| compound | case | functional | remark | infrared band strength per cell, summed over the two in-plane axes [km/mol] |
|---|---|---|---|---|
| OH-terminated amorphous SiO2 (4.1 OH nm⁻²) | band of the Mo-O stretch of O bonded to Mo (one mode per cell) at the reacting site after the step O-H* + O-MoOCl3* → (O)2MoOCl2* + HCl (earlier: MoOCl4 binds at O-H and loses Cl as HCl), slab model with a cell area of 1.5 nm² | GGA-PBEsol | not checked against measurements; one small patch, and a learned potential made the glass; another conformer than in r2SCAN+rVV10; the product may have lower forms; rough, from few k-points | 140 |